Compound & Space group & Theory & Remark & Result & experimental value \\
\hline
Fe2VO4 & P2_1/m, monoclinic & r2SCAN+U & the magnetic order is undecided & largest atomic moment 3.44 μB; magnetisation 0.76 T; lead of parallel spins over the best other order -36.6 meV per magnetic atom & Fe2VO4 (spinel, Fd-3m): saturation moment per atom = 0.103 μB \\
CrMn4B3 & I4/mcm & r2SCAN & - & largest atomic moment 2.24 μB; magnetisation 1.14 T; size of the spin polarisation at Fermi level 68 % & - \\
SnV2O5 & Cmcm & r2SCAN+U+rVV10 & - & largest atomic moment 1.47 μB; magnetisation 0.00 T; lead of parallel spins over the best other order -11 meV per magnetic atom & - \\
V2MoSe6 & P6_3/mmc, hexagonal & r2SCAN+rVV10 & the magnetic order is undecided & largest atomic moment 1.20 μB; magnetisation 0.13 T; size of the spin polarisation at Fermi level 82 %; lead of parallel spins over the best other order 0.0 meV per magnetic atom & - \\
Al2RuO5 & C2/c, monoclinic & r2SCAN & - & largest atomic moment 1.12 μB; magnetisation 0.00 T; lead of parallel spins over the best other order -28 meV per magnetic atom & - \\
NiRh2O4 & Fd-3m & HSE06 & - & largest atomic moment 1.67 μB; magnetisation 0.00 T; lead of parallel spins over the best other order -3 meV per magnetic atom & - \\
Mo2FeAl8 & C2/m, monoclinic & r2SCAN & - & largest atomic moment 2.16 μB; magnetisation 0.00 T; size of the spin polarisation at Fermi level 0.00 %; lead of parallel spins over the best other order -11 meV per magnetic atom & - \\
CoNi4PdB2 & Pmn2_1, orthorhombic & PBEsol & - & largest atomic moment 1.08 μB; magnetisation 0.00 T; size of the spin polarisation at Fermi level 0.00 %; lead of parallel spins over the best other order -6 meV per magnetic atom & - \\
Gd5Ru2O12 & C2/m, monoclinic & r2SCAN & - & largest atomic moment 6.86 μB; magnetisation 0.00 T; lead of parallel spins over the best other order -11 meV per magnetic atom & - \\
(O2)Al2F7 & P-1, triclinic & r2SCAN+rVV10 & the magnetic order is undecided & largest atomic moment 0.30 μB; magnetisation 0.00 T; lead of parallel spins over the best other order -0.4 meV per magnetic atom & - \\
ZnNiSb2S5 & Cm, monoclinic & r2SCAN+rVV10 & - & largest atomic moment 1.39 μB; magnetisation 0.00 T; lead of parallel spins over the best other order -51 meV per magnetic atom & - \\
KBa2RuNb2O9 & P-3m1 & r2SCAN & - & largest atomic moment 0.66 μB; magnetisation 0.06 T; size of the spin polarisation at Fermi level 100 %; lead of parallel spins over the best other order 8 meV per magnetic atom & - \\
V2Se & P4/nmm & r2SCAN+rVV10 & the magnetic order is undecided & largest atomic moment 0.79 μB; magnetisation 0.00 T; size of the spin polarisation at Fermi level 0.00 % & - \\
Y5C & C2/m, monoclinic & r2SCAN & - & largest atomic moment 0.18 μB; magnetisation 0.00 T; size of the spin polarisation at Fermi level 0.00 %; lead of parallel spins over the best other order -11 meV per magnetic atom & - \\
Mo2SiO7 & C2, monoclinic & r2SCAN+rVV10 & the magnetic order is undecided & largest atomic moment 0.43 μB; magnetisation 0.07 T; size of the spin polarisation at Fermi level 55 %; lead of parallel spins over the best other order -1 meV per magnetic atom & - \\
CrGe3 & Pmma, orthorhombic & r2SCAN & - & largest atomic moment 2.74 μB; magnetisation 0.00 T; size of the spin polarisation at Fermi level 0.00 % & - \\
LuMgTiH7 & C2/m, monoclinic & r2SCAN+rVV10 & - & largest atomic moment 0.41 μB; magnetisation 0.00 T; size of the spin polarisation at Fermi level 1 % & - \\
Mg9Mn6V5O20 & I-4m2, tetragonal & r2SCAN+U & - & largest atomic moment 4.20 μB; magnetisation 0.44 T; lead of parallel spins over the best other order -124 meV per magnetic atom & - \\
FeCuAsI & Cm, monoclinic & r2SCAN+rVV10 & - & largest atomic moment 3.13 μB; magnetisation 0.00 T & - \\
Ta2CoB2 & P4/mbm, tetragonal & PBEsol & the magnetic order is undecided & largest atomic moment 0.96 μB; magnetisation 0.00 T; size of the spin polarisation at Fermi level 0.00 %; lead of parallel spins over the best other order -3 meV per magnetic atom & - \\
VBSeS3 & C2/m, monoclinic & r2SCAN+rVV10 & the magnetic order is undecided & largest atomic moment 1.23 μB; magnetisation 0.00 T; size of the spin polarisation at Fermi level 0.00 %; lead of parallel spins over the best other order 0.0 meV per magnetic atom & - \\
Mn2Fe3Ga & P-3m1, trigonal & r2SCAN & - & largest atomic moment 2.83 μB; magnetisation 0.00 T; size of the spin polarisation at Fermi level 0.00 %; lead of parallel spins over the best other order -59 meV per magnetic atom & - \\
Fe3O2F5 & P2_1/c, monoclinic & r2SCAN+U & - & largest atomic moment 3.89 μB; magnetisation 0.00 T; lead of parallel spins over the best other order -211 meV per magnetic atom & - \\
Ni4Pd13Sn3 & Pmm2 & r2SCAN & the magnetic order is undecided & largest atomic moment 0.90 μB; magnetisation 0.15 T; size of the spin polarisation at Fermi level 38 %; lead of parallel spins over the best other order 1 meV per magnetic atom & - \\